hexagonal Sc3Pt2Ga3(10-10) [No. 189], 6.1 Å thick; optB88-vdW (remark: doubtful: it includes the strain energy of another functional's geometry); surface energy per unit area: 1.66 J/m2
monoclinic BaMoO4(001) [No. 11], 22.4 Å thick; PET-MAD-S 1.6 (machine-learned potential); surface energy per unit area: 0.36 J/m2
half-Heusler TiNiSb(110), 8.3 Å thick; DFT-r2SCAN; surface energy per unit area: 1.17 J/m2
tetragonal SrPd2ZnAl(100) [No. 119], 4.2 Å thick; DFT-r2SCAN; surface energy per unit area: 1.00 J/m2
rhombohedral Y4SeS2(10-11) [No. 166], 10.0 Å thick; BEEF-vdW (remark: doubtful: it includes the strain energy of another functional's geometry); surface energy per unit area: 1.06 J/m2
monoclinic Ga2Al3O8(100) [No. 12], 9.0 Å thick; DFT (LDA) (remark: doubtful: it includes the strain energy of another functional's geometry); surface energy per unit area: 1.23 J/m2
triclinic Pt4Cu5Ge(100) [No. 2], 8.5 Å thick; PET-OMat-S (machine-learned potential); surface energy per unit area: 1.57 J/m2
MgScZn3 [Cmcm], (001) surface, 8.7 Å film; DFT-PBEsol; surface energy per unit area: 1.40 J/m2
trigonal KBiS2(11-20) [No. 164], 8.1 Å thick; PET-OMat-S+D3(BJ) (machine-learned potential); surface energy per unit area: 0.53 J/m2
LiLaAg2P2 [P-3m1], (10-10) surface, 7.4 Å film; PET-OMAD-S (machine-learned potential); surface energy per unit area: 1.10 J/m2
cubic MgZrPdAg(110) [No. 216], 4.6 Å thick; EAM (force field); surface energy per unit area: 1.19 J/m2
orthorhombic ZrPtSi2(001) [No. 63], 3.9 Å thick; DFT-PBEsol; surface energy per unit area: 1.77 J/m2
tetragonal Ag3Cu(101) [No. 129], 8.4 Å thick; vdW-DF-C09 (remark: doubtful: it includes the strain energy of another functional's geometry); surface energy per unit area: 1.64 J/m2
cubic Eu2RuH6(110) [No. 225], 7.8 Å thick; SevenNet-0 (machine-learned potential); surface energy per unit area: 0.39 J/m2
Fe3Ni2 [Pmna], (001) surface, 11.3 Å film; DFT (LDA) (remark: doubtful: it includes the strain energy of another functional's geometry); surface energy per unit area: 3.04 J/m2
orthorhombic In2AlAs3(110) [No. 36], 8.2 Å thick; MACE-MPA-0 (machine-learned potential); surface energy per unit area: 0.46 J/m2
Rb2HgGeSe4 [I-42m], (001) surface, 17.3 Å film; vdW-DF3-opt2 (remark: doubtful: it includes the strain energy of another functional's geometry); surface energy per unit area: 0.65 J/m2
hexagonal Ba3IrC3N3(0001) [No. 176], 5.7 Å thick; DFT-PBEsol; surface energy per unit area: 0.53 J/m2
tetragonal K2MgH4(001) [No. 139], 6.7 Å thick; DFT-r2SCAN; surface energy per unit area: 0.14 J/m2
monoclinic Co2PdNi6(001) [No. 12], 21.3 Å thick; EAM (force field); surface energy per unit area: 2.14 J/m2
tetragonal SrMnNiAs2(100) [No. 119], 4.0 Å thick; DFT (LDA) (remark: doubtful: it includes the strain energy of another functional's geometry); surface energy per unit area: 1.16 J/m2
orthorhombic TiIr5(100) [No. 65], 7.6 Å thick; DFT-PBEsol; surface energy per unit area: 3.39 J/m2
monoclinic MgBe2Te3(010) [No. 9], 18.9 Å thick; r2SCAN+D3(BJ); surface energy per unit area: 0.54 J/m2
Ba2Mn3As2O2 [I4/mmm], (100) surface, 5.9 Å film; DFT-HSE06 (remark: not the ground state; doubtful: it includes the strain energy of another functional's geometry); surface energy per unit area: 0.77 J/m2
tetragonal LaGa3Al(100) [No. 107], 9.0 Å thick; HSEsol (remark: doubtful: it includes the strain energy of another functional's geometry); surface energy per unit area: 0.76 J/m2
monoclinic In3SnBi(100) [No. 12], 11.4 Å thick; DFT-PBEsol; surface energy per unit area: 0.43 J/m2
AcSCl [F-43m], (110) surface, 12.3 Å film; PET-OMat-S (machine-learned potential); surface energy per unit area: 0.42 J/m2
tetragonal CaYPt2(110) [No. 123], 12.2 Å thick; DFT-PBEsol; surface energy per unit area: 1.07 J/m2
orthorhombic SnS(010) [No. 19], 14.8 Å thick; HISS (remark: doubtful: it includes the strain energy of another functional's geometry); surface energy per unit area: 0.30 J/m2
Ba3Ga4Si2 [C2/m], (110) surface, 16.2 Å film; r2SCAN+D3(BJ) (remark: doubtful: it includes the strain energy of another functional's geometry); surface energy per unit area: 0.97 J/m2
tetragonal ordered ZrIn0.5Al0.5(100) [No. 139], 4.3 Å thick; DFT-HSE06 (remark: doubtful: it includes the strain energy of another functional's geometry); surface energy per unit area: 1.51 J/m2
monoclinic RbBS3(001) [No. 14], 11.2 Å thick; DFT (LDA) (remark: doubtful: it includes the strain energy of another functional's geometry); surface energy per unit area: 0.46 J/m2